NiAs-type CrTe (11-20) surface, film thickness 10.1 Å by DFT-PBEsol → magnetization M 1.72 μB per atom
ordered Zr0.5Hf0.5O2 (1 0 0) surface (I-4m2), film thickness 8.0 Å by DFT-PBE → calculated min. direct gap 4.292 eV
TaMoS4 (P-3m1), neutral S-on-Mo antisite, supercell size: 36 atoms by PBE+D3(BJ) → mean outward displacement of first-shell atoms from the defect site 0.091 angstrom, max. displacement of host atoms 0.161 angstrom
CdNiTi2O6 (R3) by PW91 → largest local spin magnetic moment μ_spin 1.549 Bohr magnetons